DFT results

Compound & Space group & System & Theory & Specific surface energy [J m-2] \\
\hline
Ag$_{2}$HgGeSeS$_{3}$ & Cm, No. 8 & (110) face & DFT (r2SCAN) & 0.3 \\
Mo$_{2}$N$_{3}$ & Cm, No. 8 & (011) face & DFT (r2SCAN) & 2.0 \\
AlSiCN & Pmn2$_{1}$, No. 31 & (120) face & DFT (r2SCAN) & 2.6 \\
ScGaS3 & Cmc21 & (010) surface & r2SCAN+rVV10 & 0.1 \\
Ba$_{16}$W$_{7}$ReO$_{39}$N & Cm, No. 8 & (010) face & DFT (r2SCAN) & 1.2 \\
CsBaAu$_{3}$ & Pmmn, No. 59 & (001) face & DFT (r2SCAN) & 0.1 \\
AcAu2 & P6/mmm & (11-22) surface & r2SCAN+rVV10 & 1.0 \\
NaMgZnAlTe4 & I-4 & (103) surface & DFT (r2SCAN) & 0.4 \\
Hf4Ge3 & I-43d & (100) surface & DFT (r2SCAN) & 1.9 \\
La$_{2}$Zr$_{2}$O$_{7}$ & Fd-3m, No. 227 & (331) face, alternative slab cut & DFT (r2SCAN) & 1.3 \\
Ruddlesden-Popper Ba$_{2}$ZrO$_{4}$ & - & (001) face & DFT (r2SCAN) & 0.6 \\
413 MAX phase AlTi$_{4}$N$_{3}$ & - & (20-23) face & DFT (PBEsol) & 2.3 \\
Al$_{3}$V$_{3}$O$_{8}$ & R3m, No. 160 & (11-23) face & DFT (r2SCAN) & 1.9 \\
Y5Ni10Al2 & Cm & (201) surface, no spin & DFT (r2SCAN) & 1.6 \\
CsCuTeS$_{3}$ & P2$_{1}$3, No. 198 & (100) face & r2SCAN+rVV10 & 0.3 \\
NaZr$_{2}$Nb$_{2}$Ge$_{2}$O & P4/nmm, No. 129 & (001) face & DFT (PBEsol) & 0.5 \\
tetragonal SiS2 & I-42d & (110) surface & DFT (r2SCAN) & 0.7 \\
MgBeI$_{4}$ & I222, No. 23 & (010) face & r2SCAN+rVV10 & 0.1 \\
CaLa$_{3}$Al$_{6}$Th$_{2}$O$_{18}$ & P321, No. 150 & (10-10) face & r2SCAN+U & 1.4 \\
Tl$_{4}$ZrTe$_{4}$ & R-3, No. 148 & (02-21) face & r2SCAN+rVV10 & 0.3 \\
Ba3GeO5 & I4/mcm & (100) surface & DFT (r2SCAN) & 0.8 \\
La4Mg7Ge6 & C2/m & (100) surface & DFT (r2SCAN) & 0.9 \\
Y$_{3}$Cu$_{2}$Al$_{9}$ & Immm, No. 71 & (123) face & DFT (r2SCAN) & 1.3 \\
ordered In$_{0.625}$Ga$_{0.375}$N & P-4, No. 81 & (102) face & DFT (r2SCAN) & 1.6 \\
β-NaFeO2-type MgSiN$_{2}$ & - & (100) face & r2SCAN+rVV10 & 2.3 \\
BaLaCuThS$_{5}$ & Fmmm, No. 69 & (001) face & DFT (r2SCAN) & 0.8 \\
LaCdSb$_{2}$ & P4/nmm, No. 129 & (110) face & r2SCAN+rVV10 & 0.6 \\
LiAgF$_{4}$ & I4/mcm, No. 140 & (112) face & DFT (r2SCAN) & 0.3 \\
MnTa3Se6 & P6322 & (0001) surface & r2SCAN+rVV10 & 0.7 \\
Lu12Zr11PO41N & Cm & (011) surface & DFT (r2SCAN) & 1.2 \\
AgIrTe$_{4}$ & P2/m, No. 10 & (100) face & r2SCAN+rVV10 & 0.5 \\
Zr$_{16}$Si$_{4}$C$_{5}$N$_{15}$ & P3m1, No. 156 & (10-13) face & DFT (r2SCAN) & 2.4 \\